Calculated properties

| Formula | Space group | Case | Theory | Result |
|---|---|---|---|---|
| NiAs-type chromium monotelluride(0001) | P6$_3$/mmc | a half layer of Te termination above Cr | DFT (r2SCAN) | sphere-integrated magnetic moment of the topmost chromium atoms 3.75 Bohr magnetons |
| Zr$_6$MnTe$_2$(10$\bar{1}$0) | P$\bar{6}$2m | Zr termination above Te | DFT (r2SCAN) | sphere-integrated magnetic moment of the topmost manganese atoms 2.70 Bohr magnetons |
| LuTiO3 | Pnma | (100) surface, ending in 2 O over Lu | r²SCAN+U | sphere-integrated magnetic moment of the topmost titanium atoms 0.55 Bohr magnetons |
| nickel chromate(010) | Cmcm | 2 O termination above Cr | r²SCAN+U | sphere-integrated magnetic moment of the topmost nickel atoms 1.66 Bohr magnetons |
| Co3Sn2 | Pnma | (101) surface, ending in Sn over Co2Sn | DFT (r2SCAN) | sphere-integrated magnetic moment of the topmost cobalt atoms 1.77 Bohr magnetons |
| V$_4$SiSb$_2$(110) | I4/mcm | a half layer of Sb termination above 2 V | DFT (r2SCAN) | sphere-integrated magnetic moment of the topmost vanadium atoms 1.43 Bohr magnetons |
| Y$_6$IrO$_{12}$(11$\bar{2}$0) | R$\bar{3}$ | Y termination above O | DFT (r2SCAN) | sphere-integrated magnetic moment of the topmost iridium atoms 1.11 Bohr magnetons |
| Fe11Si | Cmmm | (100) surface, ending in Fe11Si over Fe11Si | DFT (r2SCAN) | sphere-integrated magnetic moment of the topmost iron atoms 2.90 Bohr magnetons |
| Gd2Ti2O7 | Fd-3m | (110) surface, ending in half a plane of GdTi over 2 O | DFT (r2SCAN) | sphere-integrated magnetic moment of the topmost gadolinium atoms 6.80 Bohr magnetons |
| C$_{28}$H$_{22}$CuN$_8$O$_6$(010) | P$\bar{1}$ | H termination above O (out of CHO), H, a half layer of H, H, 2 N, C, CH (out of CHO) and O | r²SCAN+rVV10 | sphere-integrated magnetic moment of the topmost copper atoms 0.64 Bohr magnetons |
| MgNi2O4 | I41/amd | (001) surface, ending in half a plane of Mg over 2 O | DFT (r2SCAN) | sphere-integrated magnetic moment of the topmost nickel atoms 0.80 Bohr magnetons |
| Ag$_6$VF$_{12}$(10$\bar{1}$1) | R$\bar{3}$ | AgF$_2$ termination above Ag | DFT (r2SCAN) | sphere-integrated magnetic moment of the topmost vanadium atoms 0.41 Bohr magnetons |